Simulation summary

## diamond (C), interstitial Al (Al_i), +2 charge state with 1 unpaired e⁻
HSE06 results
remark: from a small supercell, whose images affect the defect strongly
distance between Al and its 5th closest C neighbour: 1.78 angstrom
bond-stretching force constant k between Al and its 5th closest C atom: 22.1 eV/Å²
6th to 7th shortest Al–C interatomic distance: 1.90 angstrom
radial spring constant between aluminum and the 6th to 7th closest carbon atoms: 14.2 eV/Å²
8th to 9th shortest Al–C interatomic distance: 1.92 angstrom
radial spring constant between aluminum and the 8th to 9th closest carbon atoms: 12.8 eV/Å²